First-principles data

With DFT (PBEsol), we obtain for Ca,Nb-codoped polar orthorhombic ZrO$_2$ (Pca2₁) with 3.12% Ca and 6.25% Nb on the cation sites (zero stress, single Zr$_{29}$Nb$_2$CaO$_{64}$ SQS, single domain, axis 1 ∥ long axis, axis 3 ∥ P (fluorite reference)) (remark: not checked against measurements) an elastic constant C44 of 79 GPa, an elastic constant C55 of 82 GPa and an elastic constant C66 of 117 GPa.
Calculations on polar orthorhombic (Pca21) Hf0.5Zr0.5O2 with Zn on 3.12% of the cation sites and compensating vacancies on 1.56% of the O sites ((111) film at -2% biaxial strain, one quasi-random Zr16Hf15ZnO63 cell, single domain, axis 1 the long one and 3 along the polarization as counted from fluorite) with r2SCAN meta-GGA (remark: not checked against measurements) yield an elastic constant C44 of 86 GPa, an elastic constant C55 of 87 GPa and an elastic constant C66 of 124 GPa.
With r²SCAN+rVV10, we obtain for orthorhombic Pca2_1 Hf$_{0.5}$Zr$_{0.5}$O$_2$ doped with Ge on 6.25% of the cation sites, with uncompensated vacancies on 1.56% of the O sites (zero stress, single Hf$_{15}$Zr$_{15}$Ge$_2$O$_{63}$ SQS, single domain, axis 1 ∥ long axis, axis 3 ∥ P (fluorite reference)) (remark: not checked against measurements) an elastic constant C44 of 82 GPa, an elastic constant C55 of 78 GPa and an elastic constant C66 of 114 GPa.
With r²SCAN+rVV10, we obtain for vacancy-compensated Al-doped Pca2₁ ZrO$_2$, Al on 6.25% of cation sites and vacancies on 1.56% of O sites ((001) thin film under -2% epitaxial strain, equal biaxial, one Zr$_{30}$Al$_2$O$_{63}$ SQS supercell, single-domain, Cartesian 1 along the longest lattice vector of the polar cell, 3 along +P with fluorite as the zero of polarization) (remark: not checked against measurements) an elastic constant C44 of 71 GPa, an elastic constant C55 of 71 GPa and an elastic constant C66 of 115 GPa.
With r2SCAN meta-GGA, we obtain for cation–anion codoped Pca2₁ HfO$_2$ (Gd on 6.25% of cation sites, F on 3.12% of anion sites) (zero stress, single Hf$_{30}$Gd$_2$O$_{62}$F$_2$ SQS, single domain, axis 1 ∥ long axis, axis 3 ∥ P (fluorite reference)) (remark: not checked against measurements) an elastic constant C44 of 91 GPa, an elastic constant C55 of 85 GPa and an elastic constant C66 of 126 GPa.
Calculations on vacancy-compensated Ga-doped Pca2₁ Hf$_{0.5}$Zr$_{0.5}$O$_2$, Ga on 12.5% of cation sites and vacancies on 3.12% of O sites (zero stress, single Hf$_{14}$Zr$_{14}$Ga$_4$O$_{62}$ SQS, single domain, axis 1 ∥ long axis, axis 3 ∥ P (fluorite reference)) with r²SCAN+rVV10 (remark: not checked against measurements) yield an elastic constant C44 of 72 GPa, an elastic constant C55 of 57 GPa and an elastic constant C66 of 84 GPa.
Calculations on cation–anion codoped Pca2₁ ZrO$_2$ (Sc on 12.5% of cation sites, F on 6.25% of anion sites) (zero stress, single Zr$_{28}$Sc$_4$O$_{60}$F$_4$ SQS, single domain, axis 1 ∥ long axis, axis 3 ∥ P (fluorite reference)) with r2SCAN meta-GGA (remark: not checked against measurements) yield an elastic constant C44 of 81 GPa, an elastic constant C55 of 80 GPa and an elastic constant C66 of 112 GPa.
Calculations on vacancy-compensated Sr-doped Pca2₁ ZrO$_2$, Sr on 3.12% of cation sites and vacancies on 1.56% of O sites ((001) thin film under +1% epitaxial strain, equal biaxial, one Zr$_{31}$SrO$_{63}$ SQS supercell, single-domain, Cartesian 1 along the longest lattice vector of the polar cell, 3 along +P with fluorite as the zero of polarization) with DFT-LDA (remark: not checked against measurements) yield an elastic constant C44 of 81 GPa, an elastic constant C55 of 79 GPa and an elastic constant C66 of 108 GPa.